DFT results

## [12̄10](101̄1) symmetric tilt GB (tilt axis, then GB plane) in hcp Ru
r²SCAN results
minimum Ru-Ru distance: 2.53 angstrom

## Ru substituting for Al at the Σ7 (321)[-111] symmetric tilt grain boundary in CsCl-type RuAl, 1.0 solute atoms per nm²
r²SCAN results
minimum Ru-Ru distance: 2.40 angstrom
d_min(Ru-Al): 2.74 angstrom
Ru solute Bader net charge: -0.26 e
expansion normal to the boundary relative to the clean boundary: 0.03 angstrom

## Ru₄Si₃ (space group Pnma)
rev-vdW-DF2 results
minimum Ru-Ru distance: 2.651 angstrom
shortest Ru-Si interatomic distance: 2.399 angstrom
minimum Si-Si distance: 2.795 angstrom